Computed values

PbZrNAs (space group P3m1), on the lattice of PbVNAs; rev-vdW-DF2; density of states within about 0.2 eV of the Fermi energy: 0.379 states/eV per atom; mean Fermi velocity ⟨v<sub>F</sub>⟩: 7.322 10⁵ m/s
rhombohedral IrCu<sub>2</sub>Sn (space group R3m), at 2.5 GPa; LAK; density of states within about 0.2 eV of the Fermi energy: 0.240 states/eV per atom
trigonal Pb<sub>2</sub>MgS<sub>2</sub>Se (space group P-3m1), +2% biaxial strain in the (0001) plane; GGA-PBEsol; out-of-plane strain ε<sub>⊥</sub> for the (0001) orientation: -1.956 %
trigonal HfSiC<sub>2</sub> (space group P3m1), P3m1 order with 12% unlike pairs; GGA-PBEsol; total energy with respect to the P3m1 configuration with 25% unlike-atom pairs: -31.14 meV atom⁻¹